Calculated properties

We ran DFT (PBE) on alpha-BiFeO$_3$ ((0001) plane strained biaxially by +1.5%) and found that its strain perpendicular to the (0001) plane is -0.973 %.

We ran DFT (PBE) on W$_2$Mo$_5$N$_7$ (P$\bar{6}$m2) ((0001) plane strained biaxially by -2.25%) and found that its strain perpendicular to the (0001) plane is 1.524 %.

When ordered Ga$_{0.125}$Al$_{0.875}$N (P3m1) ((0001) plane strained biaxially by -2.25%) is calculated with DFT (PBE), the strain perpendicular to the (0001) plane is 1.148 %.

We ran PBE+D3(BJ) on ordered AlTe$_{0.25}$Se$_{0.5}$S$_{0.25}$ (P3) ((0001) plane strained biaxially by +2%) and found that its strain perpendicular to the (0001) plane is -1.053 %.

When C40 CrSi$_2$ ((0001) plane strained biaxially by -2.25%) is calculated with DFT (PBE), the strain perpendicular to the (0001) plane is 1.235 %.

We ran DFT (r2SCAN) on Ti$_2$CN (R$\bar{3}$m) ((0001) plane strained biaxially by +1%) and found that its strain perpendicular to the (0001) plane is -0.512 %.

When ordered In$_{0.75}$Ga$_{0.25}$N (P3m1) ((0001) plane strained biaxially by +2%) is calculated with DFT (PBE), the strain perpendicular to the (0001) plane is -1.295 %.

When In$_5$AlAs$_6$ (P3m1) ((0001) plane strained biaxially by -0.75%) is calculated with DFT-LDA, the strain perpendicular to the (0001) plane is 0.463 %.

When HfNb4C5 (R-3m) (+2.4% biaxial strain in the (0001) plane) is calculated with DFT (PBE), the strain perpendicular to the (0001) plane is -1.479 %.

We ran DFT (PBE) on ordered PdSe$_{0.5}$Te$_{0.5}$ (P$\bar{6}$m2) ((0001) plane strained biaxially by +2%) and found that its strain perpendicular to the (0001) plane is -1.934 %.

We ran DFT (PBE) on hcp Ag (P63/mmc) (-0.75% biaxial strain in the (0001) plane) and found that its strain perpendicular to the (0001) plane is 0.640 %.

When Ta$_5$Al$_2$C$_3$ (R$\bar{3}$m) ((0001) plane strained biaxially by -2%) is calculated with DFT (PBE), the strain perpendicular to the (0001) plane is 1.351 %.

When GaBNP (P$\bar{6}$m2) ((0001) plane strained biaxially by -0.5%) is calculated with PBE+D3(BJ), the strain perpendicular to the (0001) plane is 0.134 %.

When SrMgSe$_2$ (R$\bar{3}$m) ((0001) plane strained biaxially by -1.5%) is calculated with DFT (PBEsol), the strain perpendicular to the (0001) plane is 1.121 %.

When ordered Ga$_{0.5}$Al$_{0.5}$P (R3m) ((0001) plane strained biaxially by -1.2%) is calculated with DFT (PBEsol), the strain perpendicular to the (0001) plane is 0.627 %.

We ran PBE+D3(BJ) on ordered W$_{0.75}$Mo$_{0.25}$S$_2$ (P$\bar{6}$m2) ((0001) plane strained biaxially by +3%) and found that its strain perpendicular to the (0001) plane is -0.947 %.

We ran PBE+D3(BJ) on ordered GaSe$_{0.875}$S$_{0.125}$ (P3m1) ((0001) plane strained biaxially by +0.5%) and found that its strain perpendicular to the (0001) plane is -0.317 %.

When ordered MoS$_{0.25}$Te$_{1.75}$ (P3m1) ((0001) plane strained biaxially by -1.2%) is calculated with rev-vdW-DF2, the strain perpendicular to the (0001) plane is 0.717 %.

We ran DFT (r2SCAN) on BaHfSi3O9 (P-6c2) (-0.8% biaxial strain in the (0001) plane) and found that its strain perpendicular to the (0001) plane is 0.666 %.

When ordered CdSe$_{0.5}$Te$_{0.5}$ (R3m) ((0001) plane strained biaxially by -1%) is calculated with DFT (PBE), the strain perpendicular to the (0001) plane is 0.793 %.

When BiRu$_2$AsO$_6$ (R3) ((0001) plane strained biaxially by -1%) is calculated with DFT (PBEsol), the strain perpendicular to the (0001) plane is 1.321 %.

We ran DFT (PBE) on Al$_3$NSb$_2$ (P3m1) ((0001) plane strained biaxially by -2.4%) and found that its strain perpendicular to the (0001) plane is 1.608 %.

When Mo3ReS4Se4 (P3m1) (-2.25% biaxial strain in the (0001) plane) is calculated with PBE+D3(BJ), the strain perpendicular to the (0001) plane is 0.947 %.

When BaTl$_2$ (P6$_3$/mmc) ((0001) plane strained biaxially by +1.5%) is calculated with DFT (PBEsol), the strain perpendicular to the (0001) plane is -0.995 %.